Calculated properties

Task: estimate the CCSD(T)//ωB97X-D3(BJ) result for gaseous SbH2(NiPr2) (name: (diisopropylamido)dihydridoantimony) (remark: not checked against measurements).
Answer: vertical IE 7.79 eV

Task: estimate the CCSD(T)//ωB97X-D3(BJ) result for gaseous ZnMe2(NCMe) (name: (acetonitrile)dimethylzinc) (remark: not checked against measurements).
Answer: vertical IE 8.57 eV and adiabatic ionization potential 7.59 eV

Q: What does CCSD(T)//ωB97X-D3(BJ) give for gaseous Ir(dmae) (name: (2-dimethylaminoethoxo)iridium) (remark: not checked against measurements)?
A: The vertical IE is 6.31 eV and the adiabatic ionization potential is 6.21 eV.

Q: What does ωB97M-V//ωB97X-D3(BJ) give for gaseous CrCpF (name: (cyclopentadienyl)fluorochromium) (remark: not checked against measurements)?
A: The vertical IE is 7.36 eV, the adiabatic ionization potential is 7.11 eV, the VEA is 0.41 eV, the EA_ad is 0.81 eV and the vertical detachment energy (VDE) of the anion is 1.38 eV.

Q: What does B2GP-PLYP-D3(BJ)//ωB97X-D3(BJ) give for gaseous La(NH2)(OiPr)2 (name: amidodiisopropoxolanthanum) (remark: not checked against measurements)?
A: The vertical IE is 8.28 eV, the adiabatic ionization potential is 7.36 eV, the VEA is 0.30 eV, the EA_ad is 0.42 eV and the vertical detachment energy (VDE) of the anion is 0.53 eV.

Q: What does PBE0-D3(BJ)//ωB97X-D3(BJ) give for gaseous Cr(CO)4(PMe3) (name: tetracarbonyl(trimethylphosphine)chromium) (remark: not checked against measurements; the double hybrid and the other functionals disagree)?
A: The vertical IE is 7.19 eV and the VEA is 1.29 eV.

Task: estimate the B2GP-PLYP-D3(BJ)//ωB97X-D3(BJ) result for gaseous V(NtBu)F3 (name: (tert-butylimido)trifluorovanadium) (remark: not checked against measurements; the double hybrid and the other functionals disagree; spin-contaminated).
Answer: vertical IE 12.03 eV

Task: estimate the ωB97M-V//ωB97X-D3(BJ) result for gaseous S(OEt)2 (name: diethoxosulfur) (remark: not checked against measurements).
Answer: vertical IE 8.51 eV, adiabatic ionization potential 7.87 eV, EA_ad 0.04 eV and vertical detachment energy (VDE) of the anion 2.56 eV

Task: estimate the r²SCAN-D4//ωB97X-D3(BJ) result for gaseous SeMe(OSiMe3) (name: methyl(trimethylsiloxo)selenium) (remark: not checked against measurements).
Answer: vertical IE 8.03 eV, adiabatic ionization potential 7.51 eV, EA_ad 0.91 eV and vertical detachment energy (VDE) of the anion 2.57 eV

Q: What does CCSD(T)//ωB97X-D3(BJ) give for gaseous Sc(OH)(OEt)2 (name: diethoxo(hydroxo)scandium) (remark: not checked against measurements)?
A: The vertical IE is 9.65 eV, the adiabatic ionization potential is 9.02 eV, the EA_ad is 0.28 eV and the vertical detachment energy (VDE) of the anion is 0.60 eV.

Task: estimate the CCSD(T)//ωB97X-D3(BJ) result for gaseous TaCl2Br3 (name: tribromodichlorotantalum) (remark: not checked against measurements).
Answer: vertical IE 10.29 eV, adiabatic ionisation potential (AIP) for forming the rearranged cation 9.45 eV, VEA 2.46 eV, EA_ad 2.73 eV and vertical detachment energy (VDE) of the anion 2.86 eV

Q: What does PBE0-D3(BJ)//ωB97X-D3(BJ) give for gaseous PMe2(SiMe3) (name: dimethyl(trimethylsilyl)phosphine) (remark: not checked against measurements)?
A: The vertical IE is 7.86 eV and the adiabatic ionization potential is 7.10 eV.

Task: estimate the CCSD(T)//ωB97X-D3(BJ) result for gaseous AlMe2(OtBu) (name: (tert-butoxo)dimethylaluminium) (remark: not checked against measurements).
Answer: vertical IE 9.64 eV and adiabatic ionization potential 8.96 eV

Q: What does CCSD(T)//ωB97X-D3(BJ) give for gaseous S(NEtMe)2 (name: bis(ethylmethylamido)sulfur) (remark: not checked against measurements)?
A: The vertical IE is 8.07 eV and the adiabatic ionization potential is 7.16 eV.

Task: estimate the ωB97M-V//ωB97X-D3(BJ) result for gaseous MoCl5(OSiMe3) (name: pentachloro(trimethylsiloxo)molybdenum) (remark: not checked against measurements).
Answer: vertical IE 10.30 eV

Task: estimate the ωB97M-V//ωB97X-D3(BJ) result for gaseous La(NEtMe)2(OH) (name: bis(ethylmethylamido)(hydroxo)lanthanum) (remark: not checked against measurements).
Answer: vertical IE 7.11 eV, adiabatic ionization potential 6.40 eV, VEA 0.12 eV, EA_ad 0.26 eV and vertical detachment energy (VDE) of the anion 0.44 eV

Q: What does B2GP-PLYP-D3(BJ)//ωB97X-D3(BJ) give for gaseous MoCl5(thf) (name: pentachloro(tetrahydrofuran)molybdenum) (remark: not checked against measurements)?
A: The vertical IE is 8.11 eV, the adiabatic ionization potential is 8.09 eV, the VEA is 3.29 eV, the EA_ad is 3.61 eV and the vertical detachment energy (VDE) of the anion is 3.72 eV.

Task: estimate the CCSD(T)//ωB97X-D3(BJ) result for gaseous MnI(CO)3 (name: tricarbonyliodomanganese) (remark: not checked against measurements; a ground state's spin is unsure).
Answer: vertical IE 9.08 eV

Task: estimate the ωB97M-V//ωB97X-D3(BJ) result for gaseous Co(NH2)(cod) (name: amido(1,5-cyclooctadiene)cobalt) (remark: not checked against measurements).
Answer: vertical IE 6.65 eV and adiabatic ionization potential 5.92 eV

Task: estimate the CCSD(T)//ωB97X-D3(BJ) result for gaseous La(tBu)Cl2 (name: (tert-butyl)dichlorolanthanum) (remark: not checked against measurements).
Answer: vertical IE 7.83 eV, adiabatic ionisation potential (AIP) for forming the rearranged cation 7.05 eV, VEA 0.98 eV, EA_ad 1.11 eV and vertical detachment energy (VDE) of the anion 1.16 eV

Q: What does r²SCAN-D4//ωB97X-D3(BJ) give for gaseous Cu(Me-amd)2 (name: bis(N,N'-dimethylacetamidinato)copper) (remark: not checked against measurements)?
A: The vertical IE is 6.35 eV and the anion VDE (rearranged anion structure) is 2.37 eV.

Q: What does ωB97M-V//ωB97X-D3(BJ) give for gaseous Ti(CF3)4 (name: tetrakis(trifluoromethyl)titanium) (remark: not checked against measurements; probably too low, as the hole spreads too widely)?
A: The vertical IE is 11.62 eV.

Q: What does ωB97M-V//ωB97X-D3(BJ) give for gaseous Ru(acac)2(cod) (name: bis(acetylacetonato)(1,5-cyclooctadiene)ruthenium) (remark: not checked against measurements)?
A: The vertical IE is 6.86 eV, the adiabatic ionization potential is 6.43 eV, the EA_ad is 0.78 eV and the vertical detachment energy (VDE) of the anion is 2.26 eV.

Task: estimate the CCSD(T)//ωB97X-D3(BJ) result for gaseous Al(OEt)3 (name: triethoxoaluminium) (remark: not checked against measurements).
Answer: vertical IE 10.31 eV, adiabatic ionization potential 9.50 eV, EA_ad 0.17 eV and vertical detachment energy (VDE) of the anion 1.30 eV